{"formula": "MnAuF₆", "sg": "No. 15", "xc": "r2SCAN+U", "θ_CW [K]": 79}
{"formula": "Sr3LaCu4O8", "sg": "Pmc21", "xc": "r2SCAN+U", "mean atoms-in-molecules (AIM) charge on Sr [e]": 1.59, "mean atoms-in-molecules (AIM) charge on La [e]": 2.10, "mean atoms-in-molecules (AIM) charge on Cu [e]": 0.88, "mean atoms-in-molecules (AIM) charge on O [e]": -1.30}
{"formula": "Sc₂Mn₃Si₄", "sg": "No. 14", "xc": "DFT (r2SCAN)", "max. atomic-sphere spin moment m_s [Bohr magnetons]": 2.85, "min E(other magnetic orders) − min E(altermagnetic orders) [meV per magnetic atom]": -8.3}
{"formula": "CdGa₂Cl₈", "sg": "No. 12", "xc": "r2SCAN + spin-orbit coupling", "spin splitting ΔE_VB [meV]": 0.00, "VB spin-splitting coefficient α [eV Å]": 0.00, "conduction-band spin splitting [meV]": 0.00, "spin-splitting coefficient α for conduction electrons [eV Å]": 0.00}
{"formula": "Nb₃As₂", "sg": "No. 83", "xc": "DFT (r2SCAN)", "lightness in the CIE L*a*b* color space": 77, "CIELAB a*": 0.00, "color parameter b*": 4, "chroma (C*_ab)": 4}
{"formula": "Sr₂Cu(AsO₄)₂", "sg": "No. 12", "xc": "DFT (r2SCAN)", "bulk elastic modulus [GPa]": 63}
{"formula": "CaPd₂Si₂", "sg": "No. 129", "xc": "DFT (r2SCAN)", "shear modulus of elasticity [GPa]": 38.6, "tensile modulus [GPa]": 104, "Poisson coefficient": 0.35, "density ρ [g/cm³]": 5.88, "modulus of hydrostatic compression [GPa]": 113, "A^U": 0.51}
{"formula": "AgTeS₂Br", "sg": "No. 11", "xc": "r2SCAN+rVV10", "volume per atom [Å3/atom]": 25.4}
{"formula": "CoAu₂F₈", "sg": "No. 12", "xc": "r2SCAN+U+rVV10", "minimum Co–F interatomic distance [Å]": 1.76, "minimum Au–F interatomic distance [Å]": 1.97}
{"formula": "YV₂Ir₂", "sg": "No. 139", "xc": "DFT (r2SCAN)", "modulus of the V atomic spin moment with SO coupling [Bohr magnetons]": 0.57}
{"formula": "MnNiPtAl", "sg": "F-43m", "xc": "DFT (r2SCAN)", "3p orbital population per Al atom (occupied states)": 2.6, "centre of gravity of the occupied Al 3p states with respect to the Fermi energy [eV]": -4.30}
{"formula": "SbAsTeSe₂", "sg": "No. 160", "xc": "r2SCAN + spin-orbit coupling", "spin splitting ΔE_VB [meV]": 53, "VB spin-splitting coefficient α [eV Å]": 1.6, "conduction-band spin splitting [meV]": 8, "spin-splitting coefficient α for conduction electrons [eV Å]": 0.67}